DFT results

crystal, symmetry, case, functional, remark, result
Y9Ga5S21, R3, -, r2SCAN meta-GGA, -, "largest eigenvalue of κ_lat (r2SCAN, phonon BTE, T = 300 K) 0.59 W/(m K)"
OsGe, "P2_13, cubic", -, r2SCAN meta-GGA, -, "largest eigenvalue of κ_lat (r2SCAN, phonon BTE, T = 300 K) 9.04 W/(m K); proportion of κ_lat remaining with grain-boundary scattering in 50 nm grains at room temperature (r²SCAN meta-GGA) 53.1 %"
Ca2ZnO3, "Cmc2_1, orthorhombic", -, r2SCAN meta-GGA, -, "largest eigenvalue of κ_lat (r2SCAN, phonon BTE, T = 300 K) 17.52 W/(m K)"
CdAlBiTe, "R3m, rhombohedral", -, r²SCAN+rVV10, -, "largest eigenvalue of κ_lat (r2SCAN, phonon BTE, T = 300 K) 6.50 W/(m K)"
Ca5CrN5, C2/m, -, r²SCAN+rVV10, -, "largest eigenvalue of κ_lat (r2SCAN, phonon BTE, T = 300 K) 4.42 W/(m K)"
monoclinic Sr2CaWO6, -, -, r2SCAN meta-GGA, -, "largest eigenvalue of κ_lat (r2SCAN, phonon BTE, T = 300 K) 2.95 W/(m K)"
AgMgGaTe3, "Cm, monoclinic", -, r²SCAN+rVV10, -, "largest eigenvalue of κ_lat (r2SCAN, phonon BTE, T = 300 K) 2.52 W/(m K)"
YAgTe2, "P-42_1m, tetragonal", -, r²SCAN+rVV10, -, "largest eigenvalue of κ_lat (r2SCAN, phonon BTE, T = 300 K) 1.13 W/(m K)"
stannite Cu2ZnSiTe4, I-42m, -, r2SCAN meta-GGA, -, "largest eigenvalue of κ_lat (r2SCAN, phonon BTE, T = 300 K) 8.95 W/(m K)"
kesterite Ag2ZnSnTe4, -, -, r2SCAN meta-GGA, -, "largest eigenvalue of κ_lat (r2SCAN, phonon BTE, T = 300 K) 1.73 W/(m K); mean κ_lat at room temperature with no phonon–isotope scattering (r2SCAN phonon BTE) 1.73 W/(m K); four-phonon contribution to the total scattering rate of heat-carrying phonons at room temperature (BTE, r2SCAN) 24.9 %; phonon MFP at 50% of cumulative κL at room temperature from the Boltzmann transport equation with r2SCAN 114.5 nm; lattice thermal conductivity κa at room temperature from r2SCAN BTE calculations 1.73 W/(m K); κph(300 K) parallel to b from the Peierls–Boltzmann equation at the r²SCAN level 1.73 W/(m K)"
PrAl3(BO3)4, R32, -, r2SCAN meta-GGA, -, "largest eigenvalue of κ_lat (r2SCAN, phonon BTE, T = 300 K) 10.69 W/(m K); lattice thermal conductivity enhancement on isotopic purification at room temperature (r2SCAN) 0.49 %"
orthorhombic Cu2CdGeS4, -, -, r2SCAN meta-GGA, -, "largest eigenvalue of κ_lat (r2SCAN, phonon BTE, T = 300 K) 4.91 W/(m K)"
MgCdGe2P4, "I-4, tetragonal", -, r2SCAN meta-GGA, -, "largest eigenvalue of κ_lat (r2SCAN, phonon BTE, T = 300 K) 13.89 W/(m K)"
Ca3UO6, "R-3, rhombohedral", -, r2SCAN meta-GGA, -, "largest eigenvalue of κ_lat (r2SCAN, phonon BTE, T = 300 K) 6.29 W/(m K)"
LaHfSbO6, P312, -, r2SCAN meta-GGA, -, "largest eigenvalue of κ_lat (r2SCAN, phonon BTE, T = 300 K) 6.74 W/(m K)"
Mg3CdSe4, "P-43m, cubic", -, r²SCAN+rVV10, -, "largest eigenvalue of κ_lat (r2SCAN, phonon BTE, T = 300 K) 8.56 W/(m K)"
chalcopyrite ZnGeP2, I-42d, -, r2SCAN meta-GGA, -, "largest eigenvalue of κ_lat (r2SCAN, phonon BTE, T = 300 K) 41.69 W/(m K)"
Cu2ZnSiTe2Se2, "C2, monoclinic", temperature: 300, r2SCAN meta-GGA, -, "largest eigenvalue of κ_lat (r2SCAN, phonon BTE, T = 300 K) 4.39 W/(m K); mean κ_lat at room temperature with no phonon–isotope scattering (r2SCAN phonon BTE) 3.93 W/(m K); four-phonon contribution to the total scattering rate of heat-carrying phonons at room temperature (BTE, r2SCAN) 12.3 %; phonon MFP at 50% of cumulative κL at room temperature from the Boltzmann transport equation with r2SCAN 99.0 nm; lattice thermal conductivity κa at room temperature from r2SCAN BTE calculations 3.30 W/(m K); κph(300 K) parallel to b from the Peierls–Boltzmann equation at the r²SCAN level 4.01 W/(m K)"
B3 BeS, -, -, r2SCAN meta-GGA, -, "largest eigenvalue of κ_lat (r2SCAN, phonon BTE, T = 300 K) 149.78 W/(m K)"
CuAlSnS4, "Imma, orthorhombic", -, r2SCAN meta-GGA, -, "largest eigenvalue of κ_lat (r2SCAN, phonon BTE, T = 300 K) 6.59 W/(m K)"
K2NaGaP2, "Ibam, orthorhombic", -, r2SCAN meta-GGA, -, "largest eigenvalue of κ_lat (r2SCAN, phonon BTE, T = 300 K) 3.18 W/(m K); lattice thermal conductivity enhancement on isotopic purification at room temperature (r2SCAN) 0.41 %"
EuGd3S4, "R-3m, rhombohedral", temperature: 300, r2SCAN meta-GGA, "without scattering by electrons or spins; metallic, and in good metals electrons carry most of the heat; the lattice part leaves out scattering by electrons, so may be too high", "largest eigenvalue of κ_lat (r2SCAN, phonon BTE, T = 300 K) 60.80 W/(m K); mean κ_lat at room temperature with no phonon–isotope scattering (r2SCAN phonon BTE) 66.50 W/(m K); lattice thermal conductivity κa at room temperature from r2SCAN BTE calculations 60.80 W/(m K); κph(300 K) parallel to b from the Peierls–Boltzmann equation at the r²SCAN level 60.80 W/(m K); c-axis phonon thermal conductivity κph at room temperature (Boltzmann transport equation, r²SCAN meta-GGA) 59.41 W/(m K)"
Cd3BeS4, Pmn21, temperature: 300, r2SCAN meta-GGA, -, "largest eigenvalue of κ_lat (r2SCAN, phonon BTE, T = 300 K) 6.00 W/(m K); mean κ_lat at room temperature with no phonon–isotope scattering (r2SCAN phonon BTE) 5.71 W/(m K); four-phonon contribution to the total scattering rate of heat-carrying phonons at room temperature (BTE, r2SCAN) 12.7 %; phonon MFP at 50% of cumulative κL at room temperature from the Boltzmann transport equation with r2SCAN 157.1 nm; lattice thermal conductivity κa at room temperature from r2SCAN BTE calculations 5.75 W/(m K); κph(300 K) parallel to b from the Peierls–Boltzmann equation at the r²SCAN level 4.92 W/(m K)"
Ag2GeO3, "P2_12_12_1, orthorhombic", -, r2SCAN meta-GGA, -, "largest eigenvalue of κ_lat (r2SCAN, phonon BTE, T = 300 K) 1.59 W/(m K)"
orthorhombic PdS2, -, -, r²SCAN+rVV10, -, "largest eigenvalue of κ_lat (r2SCAN, phonon BTE, T = 300 K) 34.36 W/(m K)"
MgZn3Se4, P-43m, -, r2SCAN meta-GGA, -, "largest eigenvalue of κ_lat (r2SCAN, phonon BTE, T = 300 K) 13.22 W/(m K); lattice thermal conductivity enhancement on isotopic purification at room temperature (r2SCAN) 5.4 %"
Cu3Ga3SiSe8, "P-4, tetragonal", -, r2SCAN meta-GGA, -, "largest eigenvalue of κ_lat (r2SCAN, phonon BTE, T = 300 K) 6.50 W/(m K)"
CuGaSeS, "Cc, monoclinic", temperature: 300, r2SCAN meta-GGA, -, "largest eigenvalue of κ_lat (r2SCAN, phonon BTE, T = 300 K) 8.60 W/(m K); mean κ_lat at room temperature with no phonon–isotope scattering (r2SCAN phonon BTE) 7.79 W/(m K); four-phonon contribution to the total scattering rate of heat-carrying phonons at room temperature (BTE, r2SCAN) 11.0 %; phonon MFP at 50% of cumulative κL at room temperature from the Boltzmann transport equation with r2SCAN 167.3 nm; lattice thermal conductivity κa at room temperature from r2SCAN BTE calculations 7.79 W/(m K); κph(300 K) parallel to b from the Peierls–Boltzmann equation at the r²SCAN level 6.95 W/(m K)"
Rb2SiS3, "C2/m, monoclinic", -, r2SCAN meta-GGA, -, "largest eigenvalue of κ_lat (r2SCAN, phonon BTE, T = 300 K) 0.74 W/(m K)"
chalcopyrite CdSnP2, "I-42d, tetragonal", -, r2SCAN meta-GGA, -, "largest eigenvalue of κ_lat (r2SCAN, phonon BTE, T = 300 K) 17.60 W/(m K); lattice thermal conductivity enhancement on isotopic purification at room temperature (r2SCAN) 4.42 %"
KLaTe2, "R-3m, rhombohedral", -, r²SCAN+rVV10, -, "largest eigenvalue of κ_lat (r2SCAN, phonon BTE, T = 300 K) 3.58 W/(m K)"
YAl7N8, "Cm, monoclinic", -, r2SCAN meta-GGA, -, "largest eigenvalue of κ_lat (r2SCAN, phonon BTE, T = 300 K) 42.93 W/(m K)"